Calculated properties

clean 2×1-reconstructed Si(001), reaction SiH3Cl(g) → SiH2Cl* + H* (dissociative adsorption) at facing atoms of two dimer rows (bare Si and bare Si), computational cell spanning 2.36 nm^2 | r2SCAN+rVV10 (remark: its k-points omit Γ, so the gap may be too wide) | highest occupied level of the slab (before the step, relative to vacuum): -5.35 eV | lowest unoccupied level of the slab (before the step, relative to vacuum): -4.77 eV
β-Si₃N₄(10-10) slab capped with 4.5 NH₂/nm² and 4.5 NH/nm², etch step (*N)3Si(NH2) + HF(g) + HF(g) → (*N)2SiF(NH2) + *NH + HF(g) (HF breaking the Si-N back bond, with a second HF as the proton's relay), lateral cell size: 1.32 nm² | r2SCAN+rVV10 | highest occupied level of the slab (before the step, relative to vacuum): -4.84 eV | lowest unoccupied level of the slab (before the step, relative to vacuum): -0.72 eV | highest occupied level of the slab (after the step, with any gaseous product gone, relative to vacuum): -4.85 eV | lowest unoccupied level of the slab (after the step, with any gaseous product gone, relative to vacuum): -0.70 eV
low-cristobalite SiO₂(101) carrying 4.9 single silanol (≡Si–OH) sites per nm², etch step (*NH)2(*O)SiF + HF(g) → (*NH)2SiF2 + *OH (HF breaking the Si-O back bond; NH in place of two of the site's O neighbours), lateral cell size: 1.63 nm² | r2SCAN+rVV10 | highest occupied level of the slab (before the step, relative to vacuum): -7.32 eV | lowest unoccupied level of the slab (before the step, relative to vacuum): -1.47 eV | change in the cell's outward dipole (at the transition state, from the surface before the step): -0.14 e Å
a-HfO₂ slab with 6.7 surface OH per nm², full inhibitor layer of 3-hexyne (bound by hexyne + H* → C6H11*), 1.19 nm² surface unit cell, packing density 2.5 molecules/nm² | r2SCAN+rVV10 (remark: one patch of a glass that a learned potential made; this layer may not form) | highest occupied level of the slab (relative to vacuum): -4.74 eV | lowest unoccupied level of the slab (relative to vacuum): -1.20 eV
adsorbate-free amorphous Al₂O₃, etch step HCl(g) → Cl (on 1 Al) + H (on 1 O) (HCl splitting its H-Cl bond, starting over Al and O), lateral cell size: 1.11 nm² | r2SCAN+rVV10 (remark: one patch of a glass that a learned potential made) | highest occupied level of the slab (before the step, relative to vacuum): -7.20 eV | lowest unoccupied level of the slab (before the step, relative to vacuum): -2.90 eV | change in the cell's outward dipole (with the products adsorbed, from the surface before the step): -0.09 e Å
Si₀.₅Ge₀.₅(100)-(2×1), with one H on each dimer atom, after adsorbing 4.9 HCl per nm², in-plane supercell area: 1.23 nm2 | HSE06//r2SCAN+rVV10 (remark: a rebuilt layer, which a real surface needn't reach; one random arrangement of the alloy; r2SCAN+rVV10 missed its lab check on level shifts) | highest occupied level of the slab (relative to vacuum): -5.91 eV | lowest unoccupied level of the slab (relative to vacuum): -3.88 eV